Computed values

HSE06 gives a near-interface O vacancy with 2 incorporated H atoms in an amorphous Al₂O₃/bixbyite In₂O₃(001) stack (7.3 Å into the bixbyite In2O3 from interface 1) (remark: one site in one model; the passivant doesn't stay bonded at the defect; an unsure charge correction; this method missed its lab check) a thermodynamic charge transition level ε(+4/+2) above the valence-band maximum of bixbyite In₂O₃ of 2.33 eV.